Simulation summary

1. Al [Fm-3m], Cu-F pair (Cu on Al's site and F off-centre on a vacant Al site), 108-site supercell, 3.28 Å apart, on lattice sites 3.99 Å apart, sharing 2 host neighbours, F beside 3 Al: RPBE on rescaled r2SCAN geometries (remark: the same calculation in r2SCAN missed its lab check on indium's pairs in Cu and Ag; may include binding to the vacancy beside F; may not be converged with the k-mesh) E_b (positive if bound) 0.019 eV
2. molybdenum [No. 229], Ru-S complex formed by replacing two Mo atoms with one Ru and one S, 108-site supercell, pair separation 4.65 Å, ideal site separation 4.46 Å, 1 common host neighbor: DFT (r2SCAN) (remark: this method missed its lab check on indium's pairs in Cu and Ag) E_b (positive if bound) 0.037 eV
3. nickel monoaluminide [No. 221], Ru-O complex (substitutional Ru and off-center substitutional O on two Ni sites), structure type: CsCl, supercell: 108 sites, pair distance: 3.25 Å, site-to-site distance: 2.86 Å, shared host neighbors: 2, O coordination: 4 Al + 1 Ni: RPBE on rescaled r2SCAN geometries (remark: not checked against measurements; may include binding to the vacancy beside O) E_b (positive if bound) -0.032 eV
4. one Mn atom on free-standing monolayer h-BN with a single B vacancy, at 4% biaxial tension: HSE06+rVV10 on r2SCAN+rVV10 geometries (remark: the same calculation in r2SCAN+rVV10 missed its lab check) E_b at the lowest-energy site, relative to the free atom (positive = bound) 8.00 eV, energy of the transition state for crossing the sheet, with the free atom as zero -7.88 eV, energy of the lowest-energy site referenced to the adatom on the pristine sheet -7.83 eV, energy of the penetration transition state referenced to the adatom on the pristine sheet -7.71 eV
5. one Cr atom on free-standing monolayer 1H-MoS2 with two S vacancies, one in each face and as close as they can be, at 2% biaxial tension: RPBE on r2SCAN+rVV10 geometries (remark: the same calculation in r2SCAN+rVV10 missed its lab check) E_b at the lowest-energy site, relative to the free atom (positive = bound) 2.24 eV, energy of the lowest-energy site referenced to the adatom on the pristine sheet -1.39 eV
6. one F atom on free-standing pristine monolayer 1H-MoS2: rev-vdW-DF2 on r2SCAN+rVV10 geometries (remark: barely checked against measurements) binding energy E_b at the lowest-energy site (with respect to the isolated atom, positive for binding) 1.73 eV, deepest-site binding energy relative to ½ F₂ (negative if favourable) -0.55 eV
7. nickel monosilicide [No. 62], Pt-N complex (substitutional Pt and off-center substitutional N on two Ni sites), MnP-type structure, 96-site supercell, pair separation 3.56 Å, ideal site separation 3.85 Å, 1 shared host neighbour(s), N coordinated by 3 Si and 1 Ni: PBEsol on rescaled r2SCAN geometries (remark: not checked against measurements; may include binding to the vacancy beside N) E_b (positive if bound) 0.046 eV
8. ruthenium [No. 194], pair of Cu atoms, each substituting for Ru,, 96-site cell, d_pair = 4.31 Å, site-to-site distance 4.27 Å, 3 host neighbors in common: DFT (r2SCAN) (remark: this method missed its lab check on indium's pairs in Cu and Ag) E_b (positive if bound) 0.021 eV
9. single Sc atom on freestanding pristine monolayer 1T-HfSe₂: rev-vdW-DF2 on r2SCAN+rVV10 geometries (remark: the same calculation in r2SCAN+rVV10 missed its lab check; may not be converged) E_b at the lowest-energy site, relative to the free atom (positive = bound) 4.15 eV, energy of the transition state for crossing the sheet, with the free atom as zero -1.85 eV
10. one Si atom on a free-standing trigonal prismatic (1H) WS₂ monolayer with one top-plane S atom removed: RPBE-D3(0) on r2SCAN+rVV10 geometries (remark: barely checked against measurements) binding energy E_b at the lowest-energy site (with respect to the isolated atom, positive for binding) 3.49 eV, energy of the deepest site relative to adsorption on the pristine sheet -2.08 eV
11. one S atom on free-standing monolayer 1H-WS2 with two S vacancies, one in each face and as close as they can be: r2SCAN+rVV10 (remark: barely checked against measurements) binding energy E_b at the lowest-energy site (with respect to the isolated atom, positive for binding) 5.93 eV, energy of the deepest site relative to adsorption on the pristine sheet -4.08 eV
12. one Cl atom on free-standing graphene with a hole left by removing the six carbons of one ring: rev-vdW-DF2 on r2SCAN+rVV10 geometries (remark: barely checked against measurements; a lower site may be missing) binding energy E_b at the lowest-energy site (with respect to the isolated atom, positive for binding) 4.55 eV, deepest-site binding energy relative to ½ Cl₂ (negative if favourable) -3.13 eV, energy of the deepest site relative to adsorption on the pristine sheet -3.48 eV
13. cobalt [No. 225], Mn-F complex (substitutional Mn and off-center substitutional F on two Co sites), supercell, N_sites = 108: RPBE on rescaled r2SCAN geometries (remark: the same calculation in r2SCAN missed its lab check on indium's pairs in Cu and Ag; may include binding to the vacancy beside F) binding energy E_b in the most energetically favorable arrangement identified (positive values indicate attraction) 0.276 eV
14. isolated Ta atom on suspended defect-free single-layer 2H-WSe₂, strained 6% biaxially in tension: RPBE on r2SCAN+rVV10 geometries (remark: the same calculation in r2SCAN+rVV10 missed its lab check) E_b at the lowest-energy site, relative to the free atom (positive = bound) 5.69 eV, energy of the transition state for crossing the sheet, with the free atom as zero -1.39 eV
15. one Sr atom on free-standing monolayer 1T-PtSe2 with two Se vacancies, one in each face and as close as they can be: HSE06+rVV10 on r2SCAN+rVV10 geometries (remark: the same calculation in r2SCAN+rVV10 missed its lab check) E_b at the lowest-energy site, relative to the free atom (positive = bound) 4.92 eV, energy of the transition state for crossing the sheet, with the free atom as zero -3.39 eV, energy of the lowest-energy site referenced to the adatom on the pristine sheet -2.25 eV, energy of the penetration transition state referenced to the adatom on the pristine sheet -0.72 eV
16. one Mg atom on free-standing monolayer 1H-MoTe2 with O in place of one Te of the upper face: r2SCAN+rVV10 (remark: this method missed its lab check) E_b at the lowest-energy site, relative to the free atom (positive = bound) 1.32 eV, energy of the transition state for crossing the sheet, with the free atom as zero 1.36 eV, relative energy of the deepest site (zero: Mg atom in its bulk) 0.49 eV, energy at the through-sheet saddle point with respect to bulk magnesium 3.18 eV, energy of the lowest-energy site referenced to the adatom on the pristine sheet -0.98 eV, energy of the penetration transition state referenced to the adatom on the pristine sheet 1.71 eV
17. iridium [No. 225], Al-F complex (substitutional Al and off-center substitutional F on two Ir sites), 108-site supercell, pair separation 4.23 Å, lattice-site separation 3.85 Å, no common host neighbors, F coordinated by 3 Ir: PBEsol on rescaled r2SCAN geometries (remark: the same calculation in r2SCAN missed its lab check on indium's pairs in Cu and Ag; may include binding to the vacancy beside F) E_b (positive if bound) -0.158 eV